Computed values

[r2SCAN meta-GGA] Y3CoAg (P-1, triclinic): electrons per atom (filled shells, Y 4d) = 2.1, band centre from the Fermi level (filled shells, Y 4d) = -1.54 eV, electrons per atom (filled shells, Co 3d) = 7.9, band centre from the Fermi level (filled shells, Co 3d) = -2.09 eV, electrons per atom (filled shells, Ag 4d) = 9.7, band centre from the Fermi level (filled shells, Ag 4d) = -5.17 eV
[r2SCAN+U] BaCu2Ge2O7 (Pnma, orthorhombic): energy above hull = 0.0 meV/atom, density = 5.19 g/cm³
[r2SCAN+SOC] TlSn2Cl5 (I4/mcm, tetragonal): valence spin splitting = 0.00 meV, valence spin splitting coefficient α = 0.00 eV Å, conduction spin splitting = 0.00 meV, conduction spin splitting coefficient α = 0.00 eV Å
[r2SCAN meta-GGA] Tb5Tl3 (I4/mcm): interband ε2 (0.5 eV) = 59, interband ε2 (0.75 eV) = 40, interband ε2 (1 eV) = 37, interband ε2 (1.25 eV) = 31, interband ε2 (1.5 eV) = 21, interband ε2 (2 eV) = 11
[r2SCAN meta-GGA] K4Ca(CN2)3 (Im-3m, cubic): mean Bader basin volume (K) = 18.3 Å³, mean Bader basin volume (Ca) = 12.9 Å³, mean Bader basin volume (C) = 8.0 Å³, mean Bader basin volume (N) = 18.7 Å³
[r2SCAN meta-GGA] SrMgSn6 (Amm2, orthorhombic): width of hyperbolic range = 0.00 eV, mean interband ε2 from 800 to 2500 nm = 62
[r2SCAN meta-GGA] Ba2Ir2ZnSn3 (Cm, monoclinic): nearest neighbours (Ir–Zn) = 2.62 Å, nearest neighbours (Ir–Sn) = 2.69 Å, nearest neighbours (Ba–Ir) = 3.22 Å
[r2SCAN meta-GGA] Zr2IrAu (P4/mmm): volume = 18.6 Å³ per atom